Simulation summary

Formula; Space group; Functional; Calculated band gap E_g [eV]
TiMo2TaSi4; Pmm2; HISS; 0.00